When Ni3O6S (R-3) is calculated with PBE+U, the maximum site-projected spin moment is 1.770 μ_B.
When Pt3Se4Te2 (P-3m1) (P-3m1 order with 67% unlike pairs) is calculated with PBE+D3(BJ), the mass per unit volume is 10.09 g/cc, the mean nearest-neighbour (NN) spacing is 2.582 Å, the lattice constant a is 3.876 Å and the c-axis lattice parameter is 14.62 Å.